When LiLaSn$_2$ (space group Cmcm) (r2SCAN structure, axes c < a < b) is calculated with hybrid DFT (HSE06), the mean Fermi velocity v$_F$ is 7.94 ×10⁵ m/s.

When the formation of the WO⁺/Cl⁻ ion pair in electron collisions with free WOCl molecules is calculated with r²SCAN-D4//ωB97X-D3(BJ) (remark: not checked against measurements), the thermodynamic threshold energy at 0 K is 8.98 eV.

When an O atom (bonded to 2 In and 2 Ga; 3.88 Å from the defect) at interstitial H (charge -1; as H on metal; nearest metals In at 1.8 Å, Zn at 2.0 Å, Ga at 2.9 Å, Ga at 3.0 Å and Ga at 3.2 Å) in amorphous form of InGaZnO$_4$ is calculated with HSE06 on r²SCAN geometries (remark: such values missed their lab check; a learned potential made the glass; usually not the lowest form at this charge; includes a lasting rearrangement of the glass), the ¹⁷O NMR quadrupolar coupling parameter C_Q is 2.49 MHz.

When hexafluorobutadiene adsorbed on bare Ge(100), with buckled dimers (p(2×2)) (coverage 0.78 per nm², intact) is calculated with rev-vdW-DF2//r²SCAN+rVV10 (remark: the same calculation in r2SCAN+rVV10 missed its lab check), the E$_{ad}$ (negative values indicate attraction to the surface) is -1.78 eV.

We ran B2GP-PLYP-D3(BJ)//ωB97X-D3(BJ) on the reaction AsF$_2$Br(g) → AsFBr(g) + F(g) (remark: not checked against measurements) and found that its bond dissociation energy (BDE) at 0 K is 4.65 eV.

We ran r²SCAN+rVV10 on initially bare monoclinic HfO2(-111), after replacing 1.5 O per nm² by 2 Cl each (1.31 nm² cell) and found that its broken back-bond count per simulation cell is 0.0.

When the gas-phase reaction GaHI2 → GaI2 + H is calculated with CCSD(T)//PBE0-D3(BJ) (remark: not checked against measurements), the bond dissociation enthalpy at 298 K is 306.5 kJ/mol.

We ran DFT (r2SCAN) on SiGe (F-43m) with In on 1.56% of the Si sites (3.7×10²⁰ cm⁻³) (ordered alloy, periodic array of neutral dopants, at the undoped r2SCAN lattice, no spin-orbit coupling) (remark: not checked against measurements) and found that its shift of the lowest VBM sublevel (doped − undoped) is -0.463 eV, its VBM spectral weight (lowest split component) is 12 %, its doping-induced shift of the second-lowest sublevel of the split valence band edge is 0.111 eV and its Bloch spectral weight of the second level of the split VBM in order of increasing energy is 87 %.